{"compound": "In₂GeSiO₇", "space_group": "Cm, monoclinic", "system": "neutral Cu at an interstitial site (Cuᵢ), 33-atom cell, μi = μi(pure element)", "method": "GGA-PBE", "defect formation energy [eV]": 2.81}
{"compound": "α-NaH₂N", "system": "neutral native N interstitial (Nᵢ), 32-atom cell, μi = μi(pure element)", "method": "r2SCAN meta-GGA", "defect formation energy [eV]": 1.56}
{"compound": "Ga3P2As", "space_group": "I-4m2", "system": "neutral P vacancy, 30-atom cell, from the pure elements", "method": "GGA-PBE", "remark": "doubtful: it includes the strain energy of another functional's geometry", "defect formation energy [eV]": 3.04}
{"compound": "2H-Si", "system": "neutral native Si interstitial (Siᵢ), 36-atom cell, μi = μi(pure element)", "method": "GGA-PBEsol", "defect formation energy [eV]": 2.85}